Simulation summary

formula	symmetry	method	result
ordered Cd0.25Mg0.75Se0.25Te0.75	P3m1, trigonal	DFT-r2SCAN	hole effective mass (harmonic mean over directions) 0.407 m_e
LaCa4Mg	P4/mmm, tetragonal	WC	calculated energy band gap 0.00 eV